DFT results

| compound | symmetry | case | method | remark | result |
|---|---|---|---|---|---|
| InGaSe₂Te₂ | P1 | - | HSE06 hybrid DFT | - | ρ 5.471 g/cm³; average nearest-neighbor distance ⟨dNN⟩ 2.522 Å; lattice constant a 7.258 Å; b 7.708 Å; c lattice constant 8.082 Å; average bond length from Ga to its 4 closest atoms 2.580 Å |
| HfZrS₂Se₂ | P2₁/m | - | r2SCAN+D3(BJ) | - | cell volume per atom 24.1 Å³ per atom |
| Cu₂CdGeTe₄ | I-42m | - | HSEsol | doubtful | computed largest energy gap near the Fermi level 0.569 eV |
| La₂Ni₃AlGe₄ | C222 | arsenic substituting for germanium (site 1 of 3), 1 out of 12 | DFT-LDA | - | density of states N(E) averaged over approximately EF ± 0.4 eV 0.430 states/eV per atom |